Calculated properties

Task: estimate the GAM result for a neutral Sn-on-Cd antisite (site 2 of 3) in Cd5Sn3Se8 in R-3m (32-atom cell).
Answer: density of states within about 0.4 eV of the Fermi level 0.150 states/eV per atom

Task: estimate the DFT (r2SCAN) result for Al incorporated on the As sublattice (site 1 of 2) in La₅As₄S in Fmmm, No. 69 (1 in 12).
Answer: density of states within about 0.4 eV of the Fermi level 0.286 states/eV per atom

Q: What does DFT (LDA) give for a neutral Sn-on-Ta antisite (site 2 of 2) in Ta3Sn in P4/mmm (32-atom cell)?
A: The density of states within about 0.4 eV of the Fermi level is 0.656 states/eV per atom.

Q: What does hybrid DFT (HSE06) give for V₃Pd₂ in I4/mmm, No. 139?
A: The density of states within about 0.4 eV of the Fermi level is 0.600 states/eV per atom.

Task: estimate the r2SCAN+SOC result for Cu3Au-type NbIr₃.
Answer: density of states within about 0.4 eV of the Fermi level 0.397 states/eV per atom

Q: What does r2SCAN+D3(BJ)-ATM give for S incorporated on the O sublattice in La₂ZnO₂ in I4/mmm, No. 139 (1 in 10)?
A: The density of states within about 0.4 eV of the Fermi level is 0.439 states/eV per atom.

Task: estimate the optB88-vdW result for a neutral N interstitial in Pd5AuCu2 in I4/mmm (32-atom cell).
Answer: density of states within about 0.4 eV of the Fermi level 0.806 states/eV per atom

Task: estimate the DFT (PBEsol) result for a neutral Zr-on-Cr antisite defect in Zr₂Ti₂CrN₅ in R3m, No. 160 (40-atom cell).
Answer: density of states within about 0.4 eV of the Fermi level 0.366 states/eV per atom, spin polarisation near the Fermi level -3.05 % and largest spin moment on one atom 1.850 μB

Q: What does hybrid DFT (HSE06) give for Au₂InSn₃ in P6̄m2, No. 187?
A: The density of states within about 0.4 eV of the Fermi level is 0.407 states/eV per atom.

Task: estimate the hybrid DFT (HSE06) result for a neutral Ni-on-Cu antisite defect in CoNiCuSi in F4̄3m, No. 216 (32-atom cell).
Answer: density of states within about 0.4 eV of the Fermi level 0.310 states/eV per atom, spin polarisation near the Fermi level -19.09 % and largest spin moment on one atom 1.752 μB

Q: What does DFT (PBEsol) give for Ca₃Cu₂Mn₂Sb₄ in P3̄m1, No. 164?
A: The density of states within about 0.4 eV of the Fermi level is 0.330 states/eV per atom and the largest spin moment on one atom is 3.770 μB.

Task: estimate the hybrid DFT (HSE06) result for IrNi₆Ag in P4/mmm, No. 123.
Answer: density of states within about 0.4 eV of the Fermi level 0.356 states/eV per atom, spin polarisation near the Fermi level -43.70 % and largest spin moment on one atom 1.026 μB